Calculated properties

orthorhombic Be₂AsN₃ [Imm2, no. 44], carriers: holes by a thermal average over PBEsol's bands (fitted to HSE06's) (remark: not converged) → m*h,cond (HSE06 bands) 0.942 m_0
rhombohedral ordered In₀.₅Ga₀.₅Te₀.₅Se₀.₅ [R3m, no. 160], temperature: 300 by r2SCAN+rVV10 → c-axis phonon thermal conductivity κph at T = 300 K (Boltzmann transport equation, r²SCAN meta-GGA) 1.51 W/(m·K)
orthorhombic Ta₂BN [Cmcm, no. 63] by r²SCAN → density ρ 14.73 g cm⁻³, energy relative to competing phases 101 meV/atom, crystal binding energy relative to isolated atoms 7.74 eV atom⁻¹, N(EF) 0.23 per eV per atom
KCaH3 [Pnma] by HSE → V/N 17.6 Å^3/atom
tetragonal praseodymium nickel silicide PrNi₂Si₂ [I4/mmm, no. 139], element: Ni by r2SCAN, harmonic → lowest zone-center optical phonon frequency from r2SCAN (imaginary modes shown as negative) 115 1/cm, highest optical phonon frequency at the Gamma point calculated with r2SCAN without LO/TO splitting 346 1/cm, minimum r2SCAN phonon frequency at cell-doubling zone-boundary points (negative if imaginary) 79 1/cm, largest-magnitude imaginary frequency in the r2SCAN phonon spectrum (shown as negative, 0 if none) 0 1/cm, highest lattice vibrational frequency from the r2SCAN meta-GGA 347 1/cm, r²SCAN mean phonon frequency 210 1/cm
ternary skutterudite Ge₃Ir₂Se₃ [R3̄, no. 148] by r²SCAN → bulk modulus K 120 GPa
orthorhombic intermetallic RhIr₂ [Immm, no. 71] by HSE → magnetic moment per atom 0.00 Bohr magnetons per atom
Rh3Sn2Bi [P-62m] by GGA-PBEsol → square-wire resistivity ρ (w = 8 nm, T = 300 K, SOC included) 11.6 μΩ-cm